DFT results

According to rev-vdW-DF2, trigonal GST ([11̄00]–[0001] shear strain: +3%) has an energy relative to the unstrained structure of 2.556 meV atom⁻¹ and a shearing stress of 0.772 GPa. According to GFN1-xTB (tight binding), As2 Ga5 P3 in C2 ((010) biaxial strain, ε = -2%) has an energy relative to the unstrained structure of 5.948 meV atom⁻¹ and an average in-plane stress (σxx + σyy)/2 (tensile > 0) of -2.122 GPa. According to PBEsol, X2-Y2SiO5 in C2/c (+2% biaxial strain in the (001) plane, other dimensions held) has an energy relative to the unstrained structure of 7.758 meV atom⁻¹ and an average in-plane stress (σxx + σyy)/2 (tensile > 0) of 5.024 GPa. According to r2SCAN+D3(BJ), Hf3ZrS5Te3 in P3m1 (+2.4% biaxial strain in the (0001) plane, other dimensions held) has an energy relative to the unstrained structure of 10.48 meV atom⁻¹ and an average in-plane stress (σxx + σyy)/2 (tensile > 0) of 2.831 GPa. According to r2SCAN+D3(BJ), C₄H₄GaI₃N₂ in P1̄ (+1.6% biaxial (001) strain at constant perpendicular cell length) has an energy relative to the unstrained structure of 0.595 meV atom⁻¹ and an average in-plane stress (σxx + σyy)/2 (tensile > 0) of 0.287 GPa. At the PET-OMat-S (machine-learned potential) level, Ba2 Nb1 O6 Sc1 in Amm2 ((010) biaxial strain, ε = -3%) shows an energy relative to the unstrained structure of 22.61 meV atom⁻¹ and an average in-plane stress (σxx + σyy)/2 (tensile > 0) of -8.712 GPa. According to r2SCAN, MgCd2Hg2Te5 in I-4m2 (+2% uniaxial strain along [001]) has an energy relative to the unstrained structure of 0.965 meV atom⁻¹ and a uniaxial stress (tension positive) of 0.471 GPa. At the PET-OMAD-S (machine-learned potential) level, BaPt3Cu2 in P6/mmm (+1.2% uniaxial strain along [0001]) shows an energy relative to the unstrained structure of 1.373 meV atom⁻¹ and a uniaxial stress (tension positive) of 2.051 GPa. According to r2SCAN, C1 Mo3 N1 Ru1 in Imm2 (ε = +1% along [100], all other strain components zero) has an energy relative to the unstrained structure of 2.063 meV atom⁻¹ and a uniaxial stress (tension positive) of 5.590 GPa. At the PET-OMat-S (machine-learned potential) level, Ga1 Pd5 Zr1 in P4/mmm (-1% axial strain in the [001] direction) shows an energy relative to the unstrained structure of 0.608 meV atom⁻¹ and a uniaxial stress (tension positive) of -1.180 GPa. At the rVV10 level, C₁₀H₁₀Cl₂CdN₆O₂ in P1̄ ((001) biaxial strain, ε = +2.4%) shows an energy relative to the unstrained structure of 1.227 meV atom⁻¹ and an average in-plane stress (σxx + σyy)/2 (tensile > 0) of 0.738 GPa. According to r2SCAN, anatase titanium dioxide ([001]–[110] shear strain: +2.25%) has an energy relative to the unstrained structure of 0.937 meV atom⁻¹ and a shearing stress of 1.182 GPa. According to PET-OMat-S (machine-learned potential), Co1 Mn1 Ni2 Pd2 in P2/m (+0.75% axial strain in the [010] direction) has an energy relative to the unstrained structure of 0.337 meV atom⁻¹ and a uniaxial stress (tension positive) of 1.122 GPa. At the PBEsol level, HgAl2Po4 in I-4 (+1% biaxial strain in the (001) plane) shows an energy relative to the unstrained structure of 0.599 meV atom⁻¹ and an average in-plane stress (σxx + σyy)/2 (tensile > 0) of 0.289 GPa. At the PET-OMat-S (machine-learned potential) level, As1 Mn1 Mo1 in P4̄3m (+0.75% axial strain in the [110] direction) shows an energy relative to the unstrained structure of 0.414 meV atom⁻¹ and a uniaxial stress (tension positive) of 1.145 GPa. At the Stillinger-Weber (force field) level, S1 Te5 Zn6 in P3m1 ((101̄0) biaxial strain, ε = +3%) shows an energy relative to the unstrained structure of 14.21 meV atom⁻¹ and an average in-plane stress (σxx + σyy)/2 (tensile > 0) of 2.783 GPa. At the PET-OMAD-S+D3(BJ) (machine-learned potential) level, Hf2SnSSe5 in P3m1 (-2% biaxial strain in the (0001) plane) shows an energy relative to the unstrained structure of 7.998 meV atom⁻¹ and an average in-plane stress (σxx + σyy)/2 (tensile > 0) of -2.884 GPa. According to PET-MAD-S 1.6 (machine-learned potential), Ir1 Sn2 in Fm3̄m ((110) biaxial strain, ε = -0.75%) has an energy relative to the unstrained structure of 1.104 meV atom⁻¹ and an average in-plane stress (σxx + σyy)/2 (tensile > 0) of -1.116 GPa. According to rVV10, CH3SiNO in Pnma (+2% biaxial strain in the (001) plane) has an energy relative to the unstrained structure of 0.494 meV atom⁻¹ and an average in-plane stress (σxx + σyy)/2 (tensile > 0) of 0.320 GPa. At the MACE-MPA-0 (machine-learned potential) level, barium dititanate (BaTi₂O₅) in Pnma ((100) biaxial strain, ε = +1.5%) shows an energy relative to the unstrained structure of 3.020 meV atom⁻¹ and an average in-plane stress (σxx + σyy)/2 (tensile > 0) of 2.288 GPa. According to PBEsol, SnHg3S4 in P-43m (+2% biaxial strain in the (001) plane) has an energy relative to the unstrained structure of 2.120 meV atom⁻¹ and an average in-plane stress (σxx + σyy)/2 (tensile > 0) of 0.627 GPa. According to rev-vdW-DF2, In2Ga4Te5Se in Cm (+3% biaxial strain in the (010) plane, other dimensions held) has an energy relative to the unstrained structure of 7.794 meV atom⁻¹ and an average in-plane stress (σxx + σyy)/2 (tensile > 0) of 1.285 GPa. At the CHGNet 0.3.0 (machine-learned potential) level, Ru1 Si1 Ti1 in Pnma (-4.5% biaxial (001) strain at constant perpendicular cell length) shows an energy relative to the unstrained structure of 64.75 meV atom⁻¹ and an average in-plane stress (σxx + σyy)/2 (tensile > 0) of -18.06 GPa. According to r2SCAN, Al2 Ba1 Bi2 O7 in R32 (-3% axial strain in the [0001] direction) has an energy relative to the unstrained structure of 4.097 meV atom⁻¹ and a uniaxial stress (tension positive) of -2.263 GPa. At the MACE-MPA-0 (machine-learned potential) level, Ge1 Ni6 Sc4 Si1 in P3̄m1 (+0.8% axial strain in the [112̄0] direction) shows an energy relative to the unstrained structure of 0.503 meV atom⁻¹ and a uniaxial stress (tension positive) of 1.417 GPa. According to PET-MAD-S 1.6 (machine-learned potential), cobalt monoboride (CoB) in Pnma ([100]–[010] shear strain: +4.5%) has an energy relative to the unstrained structure of 8.703 meV atom⁻¹ and a shearing stress of 8.241 GPa. According to PET-MAD-S 1.6 (machine-learned potential), Mg1 Zn1 Zr1 in P4/nmm ([100]–[001] shear strain: +4.5%) has an energy relative to the unstrained structure of 7.022 meV atom⁻¹ and a shearing stress of 2.511 GPa. According to r2SCAN, Hf11 Ru1 in Immm (-3.6% biaxial (010) strain at constant perpendicular cell length) (remark: doubtful) has an energy relative to the unstrained structure of 46.66 meV atom⁻¹. According to PBEsol, Au1 Cu1 Pd4 Sn4 in Pm (+3.6% axial strain in the [010] direction) (remark: doubtful) has an energy relative to the unstrained structure of 7.134 meV atom⁻¹. At the PBEsol level, Co3 Fe1 V2 in C2 (+4.5% biaxial (001) strain at constant perpendicular cell length) (remark: doubtful) shows an energy relative to the unstrained structure of 66.56 meV atom⁻¹. At the PET-MAD-S 1.6 (machine-learned potential) level, Cd3 Se4 Sn1 in I4/mmm ((001) biaxial strain, ε = -1%) shows an energy relative to the unstrained structure of 1.779 meV atom⁻¹ and an average in-plane stress (σxx + σyy)/2 (tensile > 0) of -1.221 GPa. According to PBEsol, Mg1 Pb3 S6 Sn2 in P3m1 ((0001) biaxial strain, ε = -1%) has an energy relative to the unstrained structure of 1.357 meV atom⁻¹ and an average in-plane stress (σxx + σyy)/2 (tensile > 0) of -0.801 GPa.